DFT results

[scalar-relativistic r²SCAN] single gas-phase pair of neutral K and Xe atoms, lowest-lying state found, unrestricted orbitals: net unpaired electron count at an internuclear distance of 1.2 Å = 3, net unpaired electron count at an internuclear distance of 1.3 Å = 1, net unpaired electron count at an internuclear distance of 1.4 Å = 1, net unpaired electron count at an internuclear distance of 1.5 Å = 1, net unpaired electron count at an internuclear distance of 1.6 Å = 1, net unpaired electron count at an internuclear distance of 1.8 Å = 1
[scalar-relativistic Hartree-Fock] single gas-phase pair of neutral He and Zn atoms, lowest-lying state found, unrestricted orbitals (remark: unlike r2SCAN's): net unpaired electron count at an internuclear distance of 0.6 Å = 2, net unpaired electron count at an internuclear distance of 0.7 Å = 2
[scalar-relativistic r²SCAN] an isolated pair of neutral Cr and Pd atoms, lowest electronic state found, spin-unrestricted: net unpaired electron count at an internuclear distance of 1.3 Å = 2, net unpaired electron count at an internuclear distance of 1.4 Å = 4, net unpaired electron count at an internuclear distance of 1.5 Å = 4, net unpaired electron count at an internuclear distance of 1.6 Å = 4, net unpaired electron count at an internuclear distance of 1.8 Å = 4
[scalar-relativistic ωB97M-V] an isolated pair of neutral C and Cr atoms, lowest electronic state found, spin-unrestricted (remark: unlike r2SCAN's): net unpaired electron count at an internuclear distance of 0.5 Å = 0.00
[scalar-relativistic Hartree-Fock] single gas-phase pair of neutral Ni and Lu atoms, lowest-lying state found, unrestricted orbitals (remark: unlike r2SCAN's): net unpaired electron count at an internuclear distance of 0.4 Å = 3, net unpaired electron count at an internuclear distance of 0.9 Å = 3
[scalar-relativistic r²SCAN] single gas-phase pair of neutral Sn and Sb atoms, lowest-lying state found, unrestricted orbitals: net unpaired electron count at an internuclear distance of 0.35 Å = 1, net unpaired electron count at an internuclear distance of 0.4 Å = 1, net unpaired electron count at an internuclear distance of 0.45 Å = 1, net unpaired electron count at an internuclear distance of 0.5 Å = 1, net unpaired electron count at an internuclear distance of 0.6 Å = 3, net unpaired electron count at an internuclear distance of 0.7 Å = 3
[scalar-relativistic Hartree-Fock] an isolated pair of neutral Ru and Cd atoms, lowest electronic state found, spin-unrestricted (remark: unlike r2SCAN's): net unpaired electron count at an internuclear distance of 0.45 Å = 6, net unpaired electron count at an internuclear distance of 0.5 Å = 6, net unpaired electron count at an internuclear distance of 0.7 Å = 2, net unpaired electron count at an internuclear distance of 1.1 Å = 4, net unpaired electron count at an internuclear distance of 1.2 Å = 2, net unpaired electron count at an internuclear distance of 1.8 Å = 4
[scalar-relativistic MP2] an isolated pair of neutral Tl and Pb atoms, lowest electronic state found, spin-unrestricted (remark: unlike r2SCAN's): net unpaired electron count at an internuclear distance of 2.2 Å = 1
[scalar-relativistic r²SCAN] single gas-phase pair of neutral Fe and Ta atoms, lowest-lying state found, unrestricted orbitals (remark: spin-contaminated, so the true ground state's may differ): net unpaired electron count at an internuclear distance of 1.8 Å = 1
[scalar-relativistic r²SCAN] an isolated pair of neutral Os and Pb atoms, lowest electronic state found, spin-unrestricted: net unpaired electron count at an internuclear distance of 1.8 Å = 2, net unpaired electron count at an internuclear distance of 2 Å = 2, net unpaired electron count at an internuclear distance of 2.2 Å = 2
[scalar-relativistic r²SCAN] single gas-phase pair of neutral Ca and Pb atoms, lowest-lying state found, unrestricted orbitals (remark: spin-contaminated, so the true ground state's may differ): net unpaired electron count at an internuclear distance of 2.4 Å = 2, net unpaired electron count at an internuclear distance of 2.6 Å = 2
[scalar-relativistic r²SCAN] single gas-phase pair of neutral Y and Hf atoms, lowest-lying state found, unrestricted orbitals: net unpaired electron count at an internuclear distance of 0.8 Å = 1, net unpaired electron count at an internuclear distance of 0.9 Å = 3, net unpaired electron count at an internuclear distance of 1 Å = 1, net unpaired electron count at an internuclear distance of 1.1 Å = 1, net unpaired electron count at an internuclear distance of 1.2 Å = 3, net unpaired electron count at an internuclear distance of 1.3 Å = 3
[scalar-relativistic MP2] an isolated pair of neutral K and Re atoms, lowest electronic state found, spin-unrestricted (remark: unlike r2SCAN's): net unpaired electron count at an internuclear distance of 1.5 Å = 2, net unpaired electron count at an internuclear distance of 1.6 Å = 2, net unpaired electron count at an internuclear distance of 1.8 Å = 2
[scalar-relativistic MP2] single gas-phase pair of neutral Li and Nb atoms, lowest-lying state found, unrestricted orbitals (remark: unlike r2SCAN's): net unpaired electron count at an internuclear distance of 0.2 Å = 2, net unpaired electron count at an internuclear distance of 0.25 Å = 2, net unpaired electron count at an internuclear distance of 0.45 Å = 0.00, net unpaired electron count at an internuclear distance of 0.5 Å = 0.00, net unpaired electron count at an internuclear distance of 1.3 Å = 0.00, net unpaired electron count at an internuclear distance of 1.4 Å = 0.00
[scalar-relativistic r²SCAN] single gas-phase pair of neutral Mn and Zn atoms, lowest-lying state found, unrestricted orbitals (remark: spin-contaminated, so the true ground state's may differ): net unpaired electron count at an internuclear distance of 1.1 Å = 1, net unpaired electron count at an internuclear distance of 1.2 Å = 1, net unpaired electron count at an internuclear distance of 1.3 Å = 3, net unpaired electron count at an internuclear distance of 1.4 Å = 3, net unpaired electron count at an internuclear distance of 1.5 Å = 3, net unpaired electron count at an internuclear distance of 1.8 Å = 5
[scalar-relativistic r²SCAN] an isolated pair of neutral Ru and Rh atoms, lowest electronic state found, spin-unrestricted: net unpaired electron count at an internuclear distance of 1.5 Å = 1, net unpaired electron count at an internuclear distance of 1.6 Å = 1, net unpaired electron count at an internuclear distance of 1.8 Å = 3, net unpaired electron count at an internuclear distance of 2 Å = 5
[scalar-relativistic MP2] single gas-phase pair of neutral Cu and Re atoms, lowest-lying state found, unrestricted orbitals (remark: unlike r2SCAN's): net unpaired electron count at an internuclear distance of 1.3 Å = 2, net unpaired electron count at an internuclear distance of 1.4 Å = 2, net unpaired electron count at an internuclear distance of 1.6 Å = 6
[scalar-relativistic PBE0] an isolated pair of neutral Ar and V atoms, lowest electronic state found, spin-unrestricted (remark: unlike r2SCAN's): net unpaired electron count at an internuclear distance of 0.25 Å = 1, net unpaired electron count at an internuclear distance of 1.3 Å = 3, net unpaired electron count at an internuclear distance of 1.4 Å = 3, net unpaired electron count at an internuclear distance of 1.5 Å = 3
[scalar-relativistic PBE0] single gas-phase pair of neutral In and Ta atoms, lowest-lying state found, unrestricted orbitals (remark: unlike r2SCAN's): net unpaired electron count at an internuclear distance of 2.4 Å = 4
[scalar-relativistic r²SCAN] an isolated pair of neutral P and Cd atoms, lowest electronic state found, spin-unrestricted: net unpaired electron count at an internuclear distance of 0.25 Å = 1, net unpaired electron count at an internuclear distance of 0.3 Å = 3, net unpaired electron count at an internuclear distance of 0.35 Å = 1, net unpaired electron count at an internuclear distance of 0.4 Å = 1, net unpaired electron count at an internuclear distance of 0.45 Å = 1, net unpaired electron count at an internuclear distance of 0.5 Å = 1
[scalar-relativistic Hartree-Fock] single gas-phase pair of neutral Be and As atoms, lowest-lying state found, unrestricted orbitals (remark: unlike r2SCAN's): net unpaired electron count at an internuclear distance of 1.6 Å = 3, net unpaired electron count at an internuclear distance of 1.8 Å = 3
[scalar-relativistic r²SCAN] single gas-phase pair of neutral Se and Au atoms, lowest-lying state found, unrestricted orbitals (remark: spin-contaminated, so the true ground state's may differ): net unpaired electron count at an internuclear distance of 0.35 Å = 1
[scalar-relativistic ωB97M-V] an isolated pair of neutral Rh and Te atoms, lowest electronic state found, spin-unrestricted (remark: unlike r2SCAN's): net unpaired electron count at an internuclear distance of 0.5 Å = 3, net unpaired electron count at an internuclear distance of 1.5 Å = 3
[scalar-relativistic MP2] an isolated pair of neutral Ni and Hg atoms, lowest electronic state found, spin-unrestricted (remark: unlike r2SCAN's): net unpaired electron count at an internuclear distance of 0.9 Å = 0.00, net unpaired electron count at an internuclear distance of 2.2 Å = 0.00